First-principles data

Ba2YNbO6 (Fm-3m) / r2SCAN meta-GGA / high-frequency dielectric constant ε∞ (r2SCAN): 4.43
trigonal radium tantalum oxide (Ra5Ta4O15) (P-3m1) / r2SCAN meta-GGA / high-frequency dielectric constant ε∞ (r2SCAN): 4.38